Crystal  Space group  Case  Theory  E_surf [J/m^2]
Ca2Mg3ZnP4  P-3m1  (0001) surface  r²SCAN  0.7